Crystal & Symmetry & Functional & Reflectance (450 nm) [%] & Reflectance (550 nm) [%] & Reflectance (633 nm) [%] & Reflectance (650 nm) [%] \\
\hline
Mg6 Rh1 Sb2 & P$\bar{6}$2m, hexagonal & r2SCAN meta-GGA & 40 & 47 & 50 & 50 \\
NbFeCo & Imma & r2SCAN meta-GGA & 57 & 60 & 60 & 60 \\
FePd5Au2 & I4/mmm & r2SCAN meta-GGA & 58 & 62 & 65 & 65 \\
Pd8 Ti2 Y1 & C2/m, monoclinic & r2SCAN meta-GGA & 52 & 53 & 54 & 54 \\
YPd4Au8 & I4/mmm & r2SCAN meta-GGA & 52 & 54 & 58 & 59 \\
Ta4WGeB2 & I4/mcm & r2SCAN meta-GGA & 49 & 50 & 52 & 52 \\
Au1 Ga2 Pt2 & P4/mbm, tetragonal & r2SCAN meta-GGA & 56 & 54 & 57 & 57 \\
Ag1 Au1 Cu2 & P4/mmm, tetragonal & r2SCAN meta-GGA & 52 & 66 & 80 & 83 \\
Al2 Ir1 Zr6 & P$\bar{6}$2m, hexagonal & r2SCAN meta-GGA & 55 & 51 & 54 & 53 \\
Co1 La1 Ni1 Si2 & I$\bar{4}$m2, tetragonal & r2SCAN meta-GGA & 39 & 38 & 44 & 45 \\
Pt4InB & C2/c & r2SCAN meta-GGA & 45 & 50 & 55 & 56 \\
Fe1 Ru2 Ta1 & Fm$\bar{3}$m, cubic & r2SCAN meta-GGA & 55 & 50 & 56 & 57 \\
Al4 Ba1 Pd1 & Cmcm, orthorhombic & r2SCAN meta-GGA & 61 & 63 & 64 & 64 \\
Ge4 Mg1 Pd3 Y2 & P$\bar{4}$m2, tetragonal & r2SCAN meta-GGA & 46 & 49 & 51 & 52 \\
Ga1 Ru3 Y2 & R$\bar{3}$m, rhombohedral & r2SCAN meta-GGA & 54 & 58 & 62 & 63 \\
B2 Co1 Fe1 Hf1 & I$\bar{4}$m2, tetragonal & r2SCAN meta-GGA & 52 & 53 & 56 & 56 \\
Au15 Ca2 Sb2 & R$\bar{3}$m, rhombohedral & r2SCAN meta-GGA & 53 & 59 & 66 & 67 \\
Cu1 Rh1 Sn1 Zr1 & F$\bar{4}$3m, cubic & r2SCAN meta-GGA & 48 & 49 & 45 & 46 \\
Co5Rh & Cmmm & r2SCAN meta-GGA & 62 & 65 & 64 & 64 \\
In1 N3 Sc4 & P6$_{3}$/mmc, hexagonal & r2SCAN meta-GGA & 27 & 36 & 39 & 40 \\
Hf1 Ir9 Ta2 & P4/mmm, tetragonal & r2SCAN meta-GGA & 57 & 53 & 50 & 49 \\
Ga1 Ge4 Ni3 Y2 & P$\bar{4}$m2, tetragonal & r2SCAN meta-GGA & 46 & 50 & 50 & 51 \\
Fe3 Mn1 Rh4 & P4/mmm, tetragonal & r2SCAN meta-GGA & 60 & 61 & 57 & 57 \\
Ag8 Sn1 Zn2 & C2/m, monoclinic & r2SCAN meta-GGA & 72 & 71 & 70 & 70 \\